{"compound": "ZrPt6Zn5", "space_group": "Cmmm", "system": "(010) surface, 6.0 Å film", "method": "HSE06 hybrid DFT", "remark": "doubtful: it includes the strain energy of another functional's geometry", "E_surf [J/m^2]": 1.7}
{"compound": "CdPb₄S₅(001) surface", "space_group": "I4/m", "system": "d_slab = 8.8 Å", "method": "r2SCAN+SOC", "E_surf [J/m^2]": 0.3}
{"compound": "Nb₂TiGe₂", "space_group": "P4/mbm", "method": "rVV10", "average DOS within approximately ±0.4 eV of the Fermi level [states/eV per atom]": 0.442}
{"compound": "Cu₂Ni₅Ru", "space_group": "Immm", "method": "DFT (PBEsol)", "average DOS within approximately ±0.4 eV of the Fermi level [states/eV per atom]": 1.471, "spin polarization near EF [%]": -13.89, "maximum site-projected spin moment [Bohr magnetons]": 0.430}
{"compound": "La2NiSn4", "space_group": "Amm2", "method": "HSE06 hybrid DFT", "remark": "doubtful: it includes the strain energy of another functional's geometry", "formation energy from the elements [eV atom⁻¹]": -0.8}
{"compound": "PtRh₂Ru(100) surface", "space_group": "I4/mmm", "system": "d_slab = 3.8 Å", "method": "r2SCAN+SOC", "calculated band gap [eV]": 0.0}
{"compound": "W₃NbSe₇Te", "space_group": "P3m1", "system": "I at the Se position (site 4 of 7), 1 out of 21", "method": "TM", "average DOS within approximately ±0.4 eV of the Fermi level [states/eV per atom]": 0.216}
{"compound": "NiPt₄Ti₅Ge₅", "space_group": "Cm", "system": "neutral Ge vacancy (site 2 of 5), 45-atom supercell", "method": "DFT (PBEsol)", "remark": "doubtful: the moment doesn't fit the electron count, so bands are partly filled on this k-mesh", "total spin moment ms of the cell [Bohr magnetons]": 0.874, "maximum site-projected spin moment [Bohr magnetons]": 0.111}